Simulation summary

Formula & Space group & System & Functional & Ionization energy [eV] \\
\hline
Ga2MgSiN4(102) surface & I-42m, No. 121 & Ga2MgSiN4-terminated, with Ga2MgSiN4 beneath, from the bulk band edges & HSE06 & 6.6 \\